DFT results

r2SCAN-D4/SMD//B3LYP-D4 gives the wet-chemical oxidation by aqueous ClO⁻ of the Si-Si bond of SiH2-Si on a Si(100)-like edge of a 10-atom Si cage cluster passivated with H (multistep oxidation in 1 M etchant with 3 extra explicit solvent waters) (remark: this method missed its lab check; only the oxidant's O transfer was searched, and its Cl transfer may be much faster) an overall free-energy barrier ΔG‡ (25 °C, largest climb from the reactants or any earlier minimum) of 43.0 kJ/mol and a log10(k_Eyring/s⁻¹) per bond at 25 °C with 1 mol/L etchant of 5.3.
GGA-PBEsol gives polar Pca2₁ orthorhombic ZrO2 ((011) orientation, -3% biaxial strain, uniform P reversal, +P → tetragonal → -P) (remark: not checked against measurements) a transition-state energy for polarization switching, relative to the initial polar state of 28.5 meV per formula unit and a ferroelectric polarization Ps along c, half of the total reversal 2P_s of 59.6 μC/cm².
r2SCAN+rVV10 predicts that a single Ti adatom on Ru(0001) under 1.5% of biaxial compression (remark: not checked against measurements) has a lowest-barrier direction's hop activation energy of 0.389 eV.
PBEsol ΔSCF on r2SCAN geometries predicts that N on O's site next to Zr on Al's site in α-Al2O3 (space group R-3c) (charge 0, atom: Zr with 1 N at 1.91 Å and 5 O at 2.01 to 2.24 Å, part of the defect) (remark: such values missed their lab check, which had only other elements) has a ΔEB(Zr 3d) relative to Zr_Al (q = +1) of -1.51 eV.
RPBE ΔSCF on r2SCAN+rVV10 geometries gives a C atom (in CH3; bonded to 3 H, and to Al of the surface) of the adsorbed product of the step Pt(MeCp)Me3 → Pt(MeCp)Me2* + Me* on bare Al(111) (coverage 0.91 per nm²) (remark: not checked against measurements; the product may have lower forms) a core-level C 1s binding-energy shift (relative to C bonded to 3 H and C in gaseous Pt(MeCp)Me3, after adding the adsorbate-free surface's work function) of -3.63 eV.
HSE06+D3(BJ)//r2SCAN+rVV10 predicts that 2-atom magnesium nucleus on α-cristobalite SiO2(101) bearing 4.9 single (non-geminal) silanols per nm² (lowest-lying isomer found, unreacted with the support) (remark: the same calculation in r2SCAN+rVV10 missed its lab check) has an energy gain per atom on clustering of isolated adatoms (positive if clustering is favourable) of 0.06 eV, an adatom detachment energy (one atom, final state an isolated adatom) of 0.12 eV and an Eb = (E_slab + n E_atom − E_cluster/slab)/n of 0.37 eV.
PBE0-D4//rev-vdW-DF2 gives the sublimation Ag2(thd)2(PEt3)2(s) → Ag2(thd)2(PEt3)2(g) (molecular solid, P-1, 2 f.u. per primitive cell) (remark: the same calculation in rev-vdW-DF2 missed its lab check on differences between like compounds) a latent heat of sublimation at 298 K of 167.3 kJ/mol.
DD-RSH-CAM + a hydrogenic model with r2SCAN's band mass gives the point defect H_Se in paraguanajuatite (dibismuth triselenide) (substitutional on Wyckoff letter c (multiplicity 6), bismuth coordination number 3, mean neighbour distance 2.85 Å) (remark: spin-orbit coupling matters here, and is left out; this method missed its lab check) an ε(1+/0) − Ev of 0.75 eV and an Ec − ε(1+/0) of 0.00 eV.
r2SCAN ΔSCF gives F on O's site next to a vacancy of Si in ZrSiO4 (space group I41/amd) (charge -3, atom: Zr with 7 O at 1.99 to 2.42 Å and 1 F at 2.23 Å, 2.2 Å from the defect) (remark: such values missed their lab check, which had only other elements) a Zr 3d core-level binding energy shift from the defect-free crystal of -1.10 eV, an initial-state contribution to the Zr 3d core-level shift relative to the perfect crystal of -1.15 eV and a final-state relaxation contribution to the Zr 3d BE shift from the perfect-lattice value of 0.05 eV.
ωB97M-V//r2SCAN+rVV10 predicts that the reaction O-H* + InMe3 → O-InMe2* + CH4 (first ligand exchange) on Si0.5Ge0.5(100) with Si–OH and Ge–H on each Si–Ge dimer, placed on alternate sides of the dimer row (1.22 nm² supercell) (remark: r2SCAN+rVV10 missed its lab check on barriers; one random arrangement of the alloy) has an activation barrier from the adsorbed state of 0.95 eV, an ETS relative to separated reactants of -0.11 eV and an energy barrier of the reverse surface reaction, from adsorbed products of 1.48 eV.
r2SCAN+rVV10 gives Pt(MeCp)Me3 adsorbed on hydroxylated monoclinic HfO2(001), with 7.6 bridging OH per nm² (coverage 0.95 per nm², intact) a Bader net charge on the adsorbed molecule or its fragments of 0.03 e and a VL shift upon adsorption of -0.57 eV.
DD-PBE0 on HSE06 geometries predicts that the point defect Ti_C in diamond (carbon) (defect charge +1, electron spin 1/2, point symmetry ~C1) has an integrated spin density summed over all C sites of 0.81 electrons and an integrated spin density summed over all Ti sites of 0.19 electrons.